Computed values

BaSrMg5Ag5 [Pmmm] | LAK (remark: doubtful: it includes the strain energy of another functional's geometry) | Sr₂Mg₅Ag₅–Ba₂Mg₅Ag₅ mixing energy (Pmmm endmembers as reference): -0.576 meV/atom